Calculated properties

AuAg$_{2}$Sr (space group R3m, No. 160) / PBEsol (remark: without LO-TO splitting) / highest optical phonon frequency at Γ 166 cm-1
HgZnSSe (space group R3m), -1% biaxial strain in the (0001) plane / PET-OMAD-S (machine-learned potential) / V/N 23 Å³/atom